Calculated properties

We ran r²SCAN on VNbFe₄ [F4̄3m] and found that its formation enthalpy is 0.02 eV atom⁻¹.

When Pt3Hg5 [Cmmm] is calculated with r2SCAN+rVV10 (remark: doubtful: it includes the strain energy of another functional's geometry), the formation enthalpy is 0.08 eV atom⁻¹.